1. RuMoCu$_{2}$ (space group P4/mmm): LDA heat of formation 0.28 eV/atom
2. Au$_{2}$LaB$_{2}$ (space group I4/mmm): PET-OMat-S (machine-learned potential) heat of formation -0.10 eV/atom
3. La$_{2}$Se$_{2}$S (space group P$\bar{3}$m1): r2SCAN heat of formation -2.27 eV/atom
4. Ni$_{2}$LaP$_{2}$ (space group I4/mmm): LAK (remark: doubtful: it includes the strain energy of another functional's geometry) heat of formation -0.93 eV/atom
5. Hg$_{2}$CdCa$_{3}$ (space group P$\bar{3}$m1): PBEsol heat of formation -0.54 eV/atom
6. V$_{2}$TaB$_{6}$ (space group R$\bar{3}$m): rev-vdW-DF2 (remark: doubtful: it includes the strain energy of another functional's geometry) heat of formation -0.71 eV/atom
7. WZr$_{3}$N$_{4}$ (space group Pm$\bar{3}$m): PBEsol heat of formation -1.43 eV/atom
8. magnesite (MgCO3) (space group R-3c): PBEsol heat of formation -2.14 eV/atom; vs lab value: formation enthalpy -1095.8 kJ/mol (298 K)